Simulation summary

r2SCAN run on low-density a-InGaZnO4 (ρ = 5.53 g/cm³), Zn atom (bonded to 4 O; 3.35 Å from the defect) at an O vacancy holding two H (charge +2; as one H on metal and a hydroxyl; the missing O was bonded to 1 In and 2 Ga; nearest metals Ga at 1.7 Å, In at 2.2 Å, Ga at 2.5 Å, Zn at 3.0 Å and Ga at 3.5 Å) (remark: such values missed their lab check; a learned potential made the glass) finished: quadrupole coupling C_Q of ⁶⁷Zn = -11.4 MHz, field-gradient asymmetry η = 0.71